First-principles data

trigonal Ge$_2$TaSe$_4$ (P3, trigonal)
functional: r2SCAN+rVV10
density: 6.36 g/cm³
energy above competing phases: 33 meV/atom
cohesive energy: 4.40 eV/atom
states at Fermi level: 0.16 per eV per atom

tetragonal Zn$_5$Fe$_{18}$O$_{32}$ (I-4, tetragonal)
functional: r2SCAN+U
density: 5.07 g/cm³
energy above competing phases: 35 meV/atom